compound & space group & system & experimental value & method & remark & electron band mass [m_e] \\
\hline
Al2Se3S2 & Cm & - & - & mBEEF & - & 0.34 \\
ordered In0.2Al0.4Ga0.4Sb & P1 & - & - & r²SCAN & - & 0.06 \\
La2STeH2 & P-3m1 & +1% strain applied along the [1-100] axis & - & r²SCAN & - & 0.39 \\
CsRbPdH4 & I-4m2 & - & - & mTASK & doubtful & 1.61 \\
C30H18 & P21/c & - & - & rVV10 & doubtful & 2.01 \\
SbS2 & C2/m & -3% isotropic strain within the (001) plane & - & LDA & - & 0.31 \\
CdF2 & Pnma & +3% biaxial strain in the (010) plane & unstrained CdF2 (Fm-3m): electron mass = 0.4 m_e & BLYP & - & 0.35 \\
Mg2Cu4SiGeS6Se2 & Cm & at 5 GPa & - & LAK & - & 0.40 \\
C4Br6 & C2/m & - & - & r²SCAN+D3(BJ) & doubtful & 1.79 \\
ordered Ca3Mo0.5W0.5O6 & R-3 & +3% strain applied along the [11-20] axis & - & r²SCAN & doubtful & 4.89 \\
B2Al5P7 & R3m & under 6 GPa pressure & - & GGA-PBEsol & - & 0.35 \\
ordered Cd0.8Hg0.2S0.2Te0.8 & Cm & - & - & r²SCAN & - & 0.07 \\
ordered Mg0.5Zn0.5S & P3m1 & - & - & LDA & - & 0.19 \\
CdB2O4 (cadmium metaborate) & I4/m & - & - & r²SCAN+D3(BJ) & - & 0.57 \\
C2Cl4N3As & Cmcm & - & - & r²SCAN+D3(BJ) & - & 1.44 \\
Sr2CaNAs & Imma & - & - & BLYP+D3 & - & 0.15 \\
Pb3ZrTi2O9 & P4/mmm & at 6 GPa & - & r²SCAN & - & 0.76 \\
BiInS3 & R3m & same cell size and shape as BiInSe3 & - & LDA & - & 0.29 \\
SiSb4S7 & P-3m1 & - & - & r²SCAN & - & 0.24 \\
PbMoO4 (lead molybdate) & I41/a & under 16 GPa pressure & - & LDA & - & 0.86 \\
PbTaNbV2O11 & R3m & -1% isotropic strain within the (0001) plane & - & GGA-PBEsol & - & 0.86 \\
InAl3BN5 & Cm & - & - & GGA-PBEsol & - & 0.32 \\
β′-MoO3 & P21/c & at 1.5 GPa & - & r²SCAN & - & 0.60 \\
Na2LaYSe4 & P2/m & - & - & r²SCAN & doubtful & 0.55 \\
ZnSb2SeSCl2 & Cm & - & - & r²SCAN & - & 0.33 \\
N (nitrogen) & C2/m & under 0.5 GPa pressure & - & PBEsol+D3(BJ) & - & 2.12 \\
Hf3SSe5 & P31m & - & - & LDA & doubtful: the gap is so narrow that the bands may be inverted & 0.39 \\
PbZnSe2 & Pmc21 & - & - & r²SCAN & - & 0.50 \\
FrLiHgS2 & I-4m2 & - & - & r²SCAN & - & 0.21 \\
KSnAs & P63mc & +2% isotropic strain within the (10-10) plane & - & GGA-PBEsol & - & 0.10 \\
VS2H & R3m & +3% strain applied along the [1-100] axis & - & LDA & doubtful & 1.05 \\
C12H12N2Te2 & P-1 & - & - & r²SCAN & - & 1.25 \\